Calculated properties

We ran HSE06 on r2SCAN geometries on an O atom (bonded to 3 In; to 3 In and 1 Zn without the defect; 2.36 Å from the defect) at an O vacancy (charge +2; the missing O was bonded to 3 In and 1 Ga; nearest metals In at 2.2 Å, Ga at 2.2 Å, In at 2.4 Å, In at 2.7 Å and Zn at 3.0 Å) in non-crystalline In–Ga–Zn oxide with [In]:[Ga]:[Zn] = 4:1:1 (remark: such values missed their lab check; a learned potential made the glass; includes a lasting rearrangement of the glass) and found that its quadrupole coupling C_Q of ¹⁷O is 5.88 MHz.

When monoclinic (P21/c) Hf0.5Zr0.5O2 with Al on 12.5% of the cation sites and F on 6.25% of the anion sites (stress-free, one quasi-random Hf14Zr14Al4O60F4 cell) is calculated with r2SCAN+rVV10, the mean Bader charge of Al is 2.60 e, the mean Bader charge of Hf is 2.73 e, the mean Bader charge of Zr is 2.68 e, the mean Bader charge of O is -1.38 e and the mean Bader charge of F is -0.85 e.

We ran scalar-relativistic PBE0 on the isolated neutral Rh–Xe diatomic system (zero of energy at infinitely separated atoms, lowest electronic state obtained) (remark: not checked against measurements) and found that its interaction energy (0.35 Å apart) is 9046.6 eV, its interaction energy (0.4 Å apart) is 6261.3 eV, its interaction energy (0.45 Å apart) is 4533.3 eV, its interaction energy (0.5 Å apart) is 3369.3 eV, its interaction energy (0.6 Å apart) is 1916.4 eV and its interaction energy (0.7 Å apart) is 1109.3 eV.

When an O atom (neighbours Ga at 1.85 Å (which has 4 O), Zn at 1.92 Å (4 O), In at 2.08 Å (4 O); 3.16 Å from the defect) at an O vacancy holding one H (charge 0; as H on metal; the missing O was bonded to 1 In and 2 Ga; nearest metals Ga at 1.9 Å, In at 1.9 Å, Ga at 2.1 Å, Ga at 3.1 Å and Ga at 3.6 Å) in amorphous In-Ga-Zn oxide (In:Ga:Zn = 2:3:1) is calculated with LAK on r2SCAN geometries (remark: not checked against measurements; a learned potential made the glass; this form is never the stable one in HSE06), the isotropic ¹⁷O hyperfine coupling is -58.1 MHz, the principal ¹⁷O hyperfine value (smallest in size) is -49.6 MHz, the principal ¹⁷O hyperfine value (middle in size) is -49.7 MHz and the principal ¹⁷O hyperfine value (largest in size) is -74.9 MHz.

When SnCl4 on clean RuAl(110) (associative (non-dissociative) adsorption at 1.00 nm⁻²) is calculated with r2SCAN+rVV10 (remark: partly dissociated, with a bond stretched by over 18%; at best metastable, as a reacted form is lower in r2SCAN+rVV10), the shortest bond from adsorbate Sn to surface Ru is 2.54 Å, the shortest bond from adsorbate Cl to surface Ru is 2.38 Å and the largest change in Sn-Cl bond length on adsorption is 0.535 Å.

We ran r2SCAN+rVV10 on layered hexagonal (held flat) GaN with Sc on 50% of the cation sites, with the dopants filling whole columns along c (stress-free, Ga24Sc24N48 cell) (remark: not checked against measurements) and found that its energy relative to the wurtzite phase is 84.6 meV per formula unit.

We ran r2SCAN+rVV10 on Rh_5/SiO2(101) (α-cristobalite, 4.9 Si-CH3 nm⁻²) (lowest-energy geometry found, no chemical reaction with the support) (remark: this method missed its lab check; an atom lies within the surface; rests on an intact structure that is metastable against reacting with the surface) and found that its binding energy per atom against isolated adatoms (positive if bound) is 1.41 eV and its energy to detach one atom as an isolated adatom is 2.06 eV.

We ran r2SCAN on r2SCAN+rVV10 geometries on the 180° domain wall on (21-30) in wurtzite Al0.667Y0.333N (an IDB* with a kink every 2½ cells, whose step moves those kinks, one random arrangement of 216 sites) (remark: not checked against measurements) and found that its wall energy is 213 mJ/m².

When an N atom (bonded to N and O, and to Ru of the surface) of intact adsorbed N2O on clean Ru(0001) (0.99 nm⁻² coverage) is calculated with r2SCAN on r2SCAN+rVV10 geometries (remark: at best metastable, as a reacted form is lower), the Bader charge of N (ground state) is 0.05 e, the Bader charge of N (with the core hole, counting its charge) is -0.26 e and the adsorbate's gain of Bader electrons with the core hole (which overstates the charge transfer) is 0.94.

When an O atom (bonded to 2 In and 2 Zn; 2.95 Å from the defect) at an O vacancy (charge 0; the missing O was bonded to 2 Ga and 1 Zn; nearest metals Ga at 1.4 Å, Ga at 1.7 Å, Zn at 2.0 Å, Zn at 3.0 Å and In at 3.2 Å) in non-crystalline In–Ga–Zn oxide with [In]:[Ga]:[Zn] = 2:1:2 is calculated with r²SCAN (remark: not checked against measurements; a learned potential made the glass; with the core hole its sign may differ), the initial-state O 1s binding-energy shift (relative to its element's mean in the defect-free film) is 0.46 eV and the initial-state O 1s binding-energy shift (relative to the same atom without the defect) is 0.11 eV.

When Te substituting for O in monoclinic hafnia (P21/c) (energetically preferred configuration in each charge state) is calculated with HSE (remark: the supercell may bias an open shell's anisotropy; not checked against measurements), the lowest principal value of the elastic dipole (positive if it expands the crystal) (charge -1, Fermi level at the valence band top) is 9.6 eV, the middle principal value of the elastic dipole (positive if it expands the crystal) (charge -1, Fermi level at the valence band top) is 21.2 eV and the highest principal value of the elastic dipole (positive if it expands the crystal) (charge -1, Fermi level at the valence band top) is 40.1 eV.

When the reaction Ga* + 3 F* + 2 SiI4(g) → Ga vacancy + GaFI2(g) + 2 SiFI3(g) at a top Ga atom (originally bonded to 5 F) on GaF3(01-12) at its fivefold site (2.01 nm² cell) is calculated with r2SCAN+rVV10 (remark: this method missed its lab check on which materials etch), the overall reaction energy per atom removed is 2.41 eV.

We ran PBEsol on r2SCAN geometries on Te on As's site at the antiphase boundary on (110) in InAs (F-43m) (after sliding sideways from the ideal structure, charge +1) (remark: not checked against measurements) and found that its segregation energy (on the site nearest the fault plane, negative if bound) is 0.238 eV and its segregation energy (on the lowest site near the fault, negative if bound) is -0.001 eV.

When gaseous VF5 (name: vanadium pentafluoride) is calculated with B2GP-PLYP-D3(BJ)//ωB97X-D3(BJ) (remark: not checked against measurements), the vertical ionization energy is 14.91 eV, the adiabatic ionization energy is 12.91 eV, the vertical electron affinity is 3.38 eV, the adiabatic electron affinity is 3.98 eV and the anion vertical detachment energy is 4.32 eV.

We ran r2SCAN+rVV10//rev-vdW-DF2 on the elementary step CH3NH2* + * → CH3NH* + H* on C54-TiSi2(111) with Si termination (remark: the same calculation in rev-vdW-DF2 missed its lab check) and found that its activation barrier from the adsorbed reactant is 0.85 eV and its energy of the transition state relative to the gas-phase reactant is -0.08 eV.

We ran r²SCAN on the 11 O atoms (those within 4 Å of the defect) at interstitial H (charge -1; as H on metal; nearest metals Zn at 1.7 Å, Zn at 1.7 Å, Zn at 2.6 Å, In at 3.0 Å and Zn at 3.1 Å) in amorphous In-Zn oxide (In:Zn = 1:3) (remark: not checked against measurements; a learned potential made the glass; usually not the lowest form at this charge; includes a lasting rearrangement of the glass; without the cell's charged background, about 0.2 eV higher per unit of positive charge) and found that its mean initial-state O 1s binding-energy shift (relative to the same atoms without the defect) is 0.08 eV.